PBEsol predicts that scandium-doped tetragonal Hf0.25Zr0.75O2 (space group P42/nmc) with Sc on 6.25% of its cation sites and compensating vacancies on 1.56% of its O sites (fully relaxed, single Zr23Hf7Sc2O63 SQS) (remark: the same calculation in r2SCAN+rVV10 missed its lab check) has a relative energy (polar Pca2_1 phase = 0) of 19.0 meV per formula unit.